DFT results

With r2SCAN + spin-orbit coupling, we obtain for Na3LiZr2Se6 (C2/m) a SOC-induced valence-band spin splitting of 0.00 meV, a linear-in-k valence-band spin-splitting parameter of 0.00 eV Å, a conduction-band spin splitting of 0.00 meV and a linear spin-splitting coefficient of the conduction band of 0.00 eV Å.
Calculations on trigonal ScPbCsF₆ (P312) with r2SCAN + spin-orbit coupling yield a SOC-induced valence-band spin splitting of 6 meV, a conduction-band spin splitting of 28 meV and a linear spin-splitting coefficient of the conduction band of 0.15 eV Å.
Calculations on RbH2PO3S (Cm) with r2SCAN + spin-orbit coupling yield a SOC-induced valence-band spin splitting of 24 meV, a linear-in-k valence-band spin-splitting parameter of 0.16 eV Å and a conduction-band spin splitting of 0.00 meV.
Calculations on triclinic C₁₆H₁₄N₂O₄S (P1̄) with r2SCAN + spin-orbit coupling yield a SOC-induced valence-band spin splitting of 0.00 meV, a linear-in-k valence-band spin-splitting parameter of 0.00 eV Å, a conduction-band spin splitting of 0.00 meV and a linear spin-splitting coefficient of the conduction band of 0.00 eV Å.
Calculations on orthorhombic C₁₂H₈CdN₁₀S₂ (Aea2) with r2SCAN + spin-orbit coupling yield a SOC-induced valence-band spin splitting of 2 meV and a conduction-band spin splitting of 0.00 meV.
With r2SCAN + spin-orbit coupling, we obtain for hexagonal lithium decahydrodecaborate (P6₄22) a SOC-induced valence-band spin splitting of 0.00 meV and a conduction-band spin splitting of 0.00 meV.
Calculations on monoclinic TaPbF₇ (P2₁/m) with r2SCAN + spin-orbit coupling yield a SOC-induced valence-band spin splitting of 0.00 meV, a linear-in-k valence-band spin-splitting parameter of 0.00 eV Å, a conduction-band spin splitting of 0.00 meV and a linear spin-splitting coefficient of the conduction band of 0.00 eV Å.
With r2SCAN + spin-orbit coupling, we obtain for triclinic C₁₄H₁₇ClN₂OS₂ (P1̄) a SOC-induced valence-band spin splitting of 0.00 meV, a linear-in-k valence-band spin-splitting parameter of 0.00 eV Å, a conduction-band spin splitting of 0.00 meV and a linear spin-splitting coefficient of the conduction band of 0.00 eV Å.